Simulation summary

compound & symmetry & case & method & remark & pairwise interaction energy ΔE_int (positive = repulsive) [eV] \\
\hline
YTa7Se4 & Amm2 & middle pair & HSE12 & doubtful: it includes the strain energy of another functional's geometry & 0.169 \\
Yb9Si13Ge2 & Cm & middle pair & r²SCAN-L & doubtful: it includes the strain energy of another functional's geometry & 0.065 \\
Mg4Sc4Sn4PN11 & P1 & far pair & SCAN+rVV10 & doubtful: it includes the strain energy of another functional's geometry & -0.709 \\
ZrAl8B18 & C2/c & middle pair & optB88-vdW & doubtful: it includes the strain energy of another functional's geometry & 0.167 \\